r²SCAN run on Heusler Pd2ZrAl, (111) face finished: specific surface energy = 1.7 J m-2
r²SCAN run on monoclinic CaSc2ThHfN5 [Cm, No. 8], (101) face finished: specific surface energy = 1.1 J m-2
r2SCAN+U run on orthorhombic CuAl2BO6 [Pnma, No. 62], (100) face finished: specific surface energy = 1.5 J m-2
r²SCAN run on cubic MnRh3IrGa3 [Fd-3m, No. 227], (100) face finished: specific surface energy = 2.2 J m-2
r2SCAN+rVV10 run on cubic Ba4Ge2Te3 [F-43m, No. 216], (210) face finished: specific surface energy = 0.3 J m-2
r2SCAN+U run on MoO3 [P212121], (102) surface finished: specific surface energy = 0.3 J m-2
r²SCAN run on trigonal Ni2Sb [P-3m1, No. 164], (0001) face, without spin polarization finished: specific surface energy = 0.1 J m-2
r2SCAN+rVV10 run on monoclinic GaAsO3 [C2/c, No. 15], (111) face finished: specific surface energy = 0.7 J m-2
r2SCAN+rVV10 run on orthorhombic Hg2CdTeSe2 [Cmc2_1, No. 36], (310) face finished: specific surface energy = 0.3 J m-2
r²SCAN run on 15R-SiC [R3m], (10-11) surface (remark: may be polar) finished: specific surface energy = 3.5 J m-2; vs experimental value: SiC (hexagonal, P63mc): mean surface energy 3 J/m²
r²SCAN run on monoclinic Y5GaSiS3 [Cm, No. 8], (001) face finished: specific surface energy = 1.0 J m-2
r²SCAN run on B23C18N23 [Cm], (130) surface finished: specific surface energy = 1.8 J m-2
r²SCAN run on rhombohedral YOsIr [R-3m, No. 166], (01-12) face finished: specific surface energy = 2.3 J m-2
r²SCAN run on tetragonal Pb2ZrO6 [P4_2/mnm, No. 136], (100) face finished: specific surface energy = 1.1 J m-2
r2SCAN+rVV10 run on cubic K2LiGdH6 [Fm-3m, No. 225], (100) face finished: specific surface energy = 0.4 J m-2
r²SCAN run on orthorhombic TiVB3 [Cmcm, No. 63], (151) face finished: specific surface energy = 3.5 J m-2
r²SCAN run on BaThAs2 [R-3m], (10-14) surface finished: specific surface energy = 0.6 J m-2
r²SCAN run on BeZnGe2As4 [P-42c], (101) surface finished: specific surface energy = 0.9 J m-2
r²SCAN run on LiY9W4O24 [P-1], (10-1) surface finished: specific surface energy = 1.5 J m-2
r²SCAN run on cubic Ca3ZnO [Pm-3m, No. 221], (210) face finished: specific surface energy = 0.8 J m-2
r²SCAN run on cubic BaSrNiWO6 [F-43m, No. 216], (110) face finished: specific surface energy = 1.1 J m-2
r2SCAN+rVV10 run on rhombohedral Be4As2O [R-3, No. 148], (0001) face finished: specific surface energy = 0.5 J m-2
r²SCAN run on tetragonal NbMoO4 [I4_1md, No. 109], (100) face finished: specific surface energy = 1.0 J m-2
r²SCAN run on monoclinic Y11AgTa4O28 [P2, No. 3], (10-1) face finished: specific surface energy = 1.0 J m-2
GGA-PBEsol run on orthorhombic ordered Sn0.5Si0.5O2 [Cmcm, No. 63], (111) face finished: specific surface energy = 1.2 J m-2
r²SCAN run on rhombohedral ThHf2N2 [R-3m, No. 166], (01-12) face finished: specific surface energy = 1.7 J m-2
r²SCAN run on orthorhombic KCuTiSe2S [Cmcm, No. 63], (130) face finished: specific surface energy = 0.3 J m-2
r²SCAN run on tetragonal Hg3Zn3Se4S2 [I-42d, No. 122], (001) face finished: specific surface energy = 0.3 J m-2
r²SCAN run on Fe6Ga2B [P-62m], (21-30) surface finished: specific surface energy = 2.0 J m-2
r2SCAN+rVV10 run on tetragonal BeCdSn2As4 [I-42m, No. 121], (114) face (remark: may be polar) finished: specific surface energy = 0.9 J m-2
r²SCAN run on orthorhombic Ac3BC2N [Cmcm, No. 63], (010) face finished: specific surface energy = 0.6 J m-2
r²SCAN run on rhombohedral Ca3SiO5 [R3m], (10-14) surface (remark: perhaps lowered by a distortion) finished: specific surface energy = 1.6 J m-2